TaWS4, ultrathin sheet, both in-plane lattice constants changed by +4.5% by GGA-PBE → DOS within ~0.2 eV of E_F 0.355 states/eV per atom, total energy per atom referenced to zero strain 62.67 meV atom⁻¹, avg. in-plane σ_2D (tension > 0) 6.607 N/m